Simulation summary

ωB97M-V//ωB97X-D3(BJ) predicts that gaseous MgCp(iPr) (name: (cyclopentadienyl)(isopropyl)magnesium) has an energy change of the cation on relaxation from the neutral geometry of -0.73 eV.
ωB97M-V//ωB97X-D3(BJ) predicts that gaseous YCl3(py) (name: trichloro(pyridine)yttrium) has an energy change of the cation on relaxation from the neutral geometry of -1.05 eV and an anion relaxation energy (E_relaxed − E_neutral geometry) of -0.44 eV.
ωB97M-V//ωB97X-D3(BJ) gives gaseous CoCp(CO)(thf) (name: carbonyl(cyclopentadienyl)(tetrahydrofuran)cobalt) (remark: a ground state's spin is unsure; spin-contaminated) an energy change of the cation on relaxation from the neutral geometry of -0.64 eV.
ωB97M-V//ωB97X-D3(BJ) predicts that gaseous AsMe2(NiPr2) (name: (diisopropylamino)dimethylarsine) (remark: the ion is at best metastable) has an energy change of the cation on relaxation from the neutral geometry of -0.40 eV.